formula, space group, system, measured, theory, remark, magnetic moment [Bohr magnetons per atom]
Ti2NbVO8, Immm, -0.8% biaxial strain in the (010) plane, -, DFT-PBEsol, -, 0.2
Cs6MnO4, P63mc, -, -, DFT (r2SCAN), -, 0.0
GeReS2Se2, P3m1, -, -, RPBE, -, 0.1
LaPdFeGe2, F222, "-2.4% (001) biaxial strain, out-of-plane dimension fixed", -, DFT-PBEsol, -, 0.0
fcc nickel, -, -, saturation moment per atom = 0.6 μB (fcc), DFT-PBE, -, 0.7
CdMnSe2, P3m1, on the lattice of CdZnSe2, -, DFT-PBE, -, 1.2
FeHI, P63/mmc, -, -, DFT (LDA), not the ground state, 0.8
Ca2CoAl3O8, P21, -, -, PBE+U, -, 0.0
manganese sulfide, Cmc21, -, -, DFT-PBEsol, -, 0.0
Mn5Sn3, P63/mcm, -, "Mn5Sn3 (hexagonal NiIn type, P63/mmc): saturation moment per atom = 0.769 μB", AM05, -, 1.9
FeZn3Cr8O16, Pmm2, -, -, DFT (r2SCAN), -, 0.1
MnFe2, C2/m, (001) plane strained biaxially by -0.75%, -, DFT-PBEsol, -, 0.0
CdNiO2, P3m1, keeping the CdZnO2 lattice, -, DFT (r2SCAN), -, 0.5
Fe3Co3B4O12, R3, -, -, PBE+U, -, 0.1
YCrAsS, P4/nmm, keeping the LaCrAsS lattice, -, DFT-PBEsol, -, 0.0
Mo2ReS6, P3m1, (0001) plane strained biaxially by +3%, -, PBE+D3(BJ), -, 0.0